First-principles data

We ran DFT-PBE on cubic O6Os2Tl (Fd-3m) and found that its crystal density is 8.56 g/cm³, its decomposition energy ΔE_d (compound minus competing phases) is -49 meV/atom, its cohesive energy (E_coh) is 5.18 eV/atom and its Fermi-level density of states is 0.30 per eV per atom.

We ran r2SCAN+rVV10 on CsLuI2Cl2 (C2/c) and found that its total magnetic moment per atom is 0.00 Bohr magnetons per atom.

We ran r2SCAN+rVV10 on Nd2SiSe (I41/amd) and found that its crystal density is 6.05 g/cm³, its decomposition energy ΔE_d (compound minus competing phases) is 17 meV/atom and its Fermi-level density of states is 0.18 per eV per atom.

When tetragonal GeRu4SiTi2 (P4/mmm) is calculated with DFT-r2SCAN, the calculated energy gap is 0.05 eV.

We ran DFT-PBE on cubic F6TbTm (Fm-3m) and found that its formation enthalpy is -4.12 eV/atom.

When cubic GaHf4S4Se4 (F-43m) is calculated with DFT-PBE, the cell volume per atom is 23.8 Å3/atom.

We ran r2SCAN+rVV10 on LiNbO3-type LiO3Os (R3c) and found that its crystal density is 8.41 g/cm³, its decomposition energy ΔE_d (compound minus competing phases) is -31 meV/atom and its cohesive energy (E_coh) is 5.30 eV/atom.

We ran DFT-r2SCAN on cubic MnNiO2 (Fd-3m) and found that its crystal density is 6.18 g/cm³, its decomposition energy ΔE_d (compound minus competing phases) is 70 meV/atom and its cohesive energy (E_coh) is 4.93 eV/atom.

We ran HSEsol on monoclinic HfLuO4Rb (P21/c) and found that its bandgap calculated with spin–orbit coupling (SOC) is 5.90 eV and its decomposition energy ΔE_d (compound minus competing phases) is 20 meV/atom.

When CsKTe (F-43m) is calculated with DFT-r2SCAN, the cell volume per atom is 53.7 Å3/atom.

When tetragonal PSU (P4/nmm) is calculated with DFT-PBEsol, the f → unoccupied band transition energy within Hubbard-I is 0.1 eV.

We ran r2SCAN+rVV10 on AcPtSb (P63/mmc) and found that its bulk modulus is 94 GPa.

We ran DFT-r2SCAN on tetragonal As2Cr2Li (P-4m2) and found that its formation enthalpy is -0.27 eV/atom.

We ran DFT-HSE06 on hexagonal Cl9La2Lu (P63/m) and found that its formation enthalpy is -2.52 eV/atom.

When 2H-LiTaS2 (P63/mmc) is calculated with DFT-r2SCAN, the bulk modulus is 89 GPa.

We ran DFT-HSE06 on rhombohedral AgBr2Na (R-3m) and found that its calculated direct band gap is 3.65 eV.